Calculated properties

Al3P2Bi (P-4m2, tetragonal) by vdW-DF-cx => ΔHf -0.3 eV per atom
PbMg2ZnSeTe3 (Amm2) by r2SCAN meta-GGA => lowest optical-branch frequency at the BZ center (negative for an imaginary mode) 42.95 cm^-1
Sb3GaN2As2 (Amm2) by HSE06 hybrid DFT => mean atomic volume 20 A^3/atom
Al3BN2P2 (P-4m2) by TPSS => ΔHf -0.8 eV per atom
Ga2ZnSiAs4 (I-42m, tetragonal), -1% isotropic strain within the (100) plane by r2SCAN meta-GGA => lowest optical-branch frequency at the BZ center (negative for an imaginary mode) 80.73 cm^-1
AlN (R3m, rhombohedral), external pressure of 2.5 GPa by r2SCAN meta-GGA => unit-cell parameter a 3.082 Å, cell parameter along the c axis 37.50 Å, density ρ 3.309 g/cm³, nearest-neighbor distance averaged over all atoms 1.882 Å, minimum distance from N to its nearest neighbors 1.880 Å, longest N–neighbour distance in the first coordination sphere 1.891 Å; vs experiment: AlN (wurtzite, P63mc) at ambient pressure: density = 3.3 g/cm³ (298 K)
ordered SnS0.4Se0.6 (I4/mmm, tetragonal) by r2SCAN meta-GGA => ΔHf -0.4 eV per atom
AlCuBe2Te4 (I-42m, tetragonal), external pressure of 1.5 GPa by r2SCAN meta-GGA => calculated E_gap 1.8 eV